Q: What does DFT-PBEsol give for the (11-20) surface of GaAlNP [P3m1] (film 5.2 angstroms in thickness)?
A: The average nearest-neighbour interatomic distance is 1.984 Å, the extent of the slab's atomic coordinates along the surface normal is 4.333 Å and the minimum interatomic distance is 1.824 Å.

Task: estimate the DFT-PBE result for a neutral In interstitial in In5BN6 [Cm] (36-atom cell).
Answer: calculated max. energy gap near E<sub>F</sub> 0.211 eV and calculated electronic gap between occupied and empty levels 0.000 eV